With r²SCAN, we obtain for AlN in F4̄3m an electron effective mass of 0.38 m_e.